DFT results

Compound  Space group  System  Method  Remark  a_iso(²⁷Al) [MHz]  b(²⁷Al) = (A∥ − A_iso)/2 [MHz]
wurtzite AlN  P63mc, No. 186  Ti_Al–Zr_Al, charge +1, spin 1/2, about Cs symmetry, nucleus: Al with 4 N at 1.87 to 1.90 Å, 2.96 Å from the atom with the most spin, mean of 2 alike  PBEsol on HSE06 geometries  the isotropic part lacks core polarization  3.49  0.50
alpha-Al2O3  -  Ca_Al–H_i, charge +1, spin 1/2, about C1 symmetry, nucleus: Al with 6 O at 1.79 to 2.24 Å, 2.24 Å from the atom with the most spin  HSE06 hybrid DFT  the isotropic part lacks core polarization  -21.1  0.42